DFT results

r2SCAN+rVV10 predicts that the band of the C-C stretch of CH3 bonded to C (mixed with the N-C stretch of CH3 bonded to N; one mode per cell) at the reacting site after the step N-Hf(NH2)(NEtMe)2* + NH3 → N-Hf(NH2)2(NEtMe)* + HNEtMe (earlier: Hf(NEtMe)4 binds at N-H and loses NEtMe as HNEtMe, then NH3 replaces the grafted group's NEtMe with NH2, releasing HNEtMe) on β-Si3N4(0001) (NH2: 6.0 nm⁻², NH: 6.0 nm⁻²) (1.5 nm² cell) (remark: the product may have lower forms) has a mean length of the stretching bonds of 1.517 Å, a Cartesian force constant between the bond's two atoms (along the bond) of 19.2 eV/Å² and a share of the named motion in the band of 40 %.